[PBEsol ΔSCF on r2SCAN+rVV10 geometries] clean NiAl(110), surface Ni atom (bonded to H, 6 Al and 4 Ni, and to Si of the adsorbate; level with the adsorbate-free surface's top heavy atom; one of 2 alike) beside intact adsorbed SiH3(NEt2), surface concentration Γ = 1.08 nm⁻² (remark: its lab check passed, but had no case like this): Ni 2p3/2 core-electron binding energy (CEBE) from EF on a scale anchored to one measured line = 853.36 eV, Ni 2p3/2 core-level shift with respect to the substrate line = 0.49 eV
[RPBE ΔSCF on r2SCAN+rVV10 geometries] bare NiSi(010), in the setting Pnma, whose b is the shortest axis, surface Ni atom (bonded to 4 Si, and to Cl of the adsorbate; 0.3 Å above the adsorbate-free surface's top heavy atom; one of 2 alike) beside reacted SnCl4 (split into Cl2Sn (on Ni and Si) and 2 × Cl (on Si)), coverage 0.89 per nm² (remark: its lab check passed, but had no case like this; the thin slab distorts; the surface is metastable, as it has a lower form; its calibration, in a metal, may not carry over; other products may be lower): Ni 2p3/2 core-electron binding energy (CEBE) from EF on a scale anchored to one measured line = 852.79 eV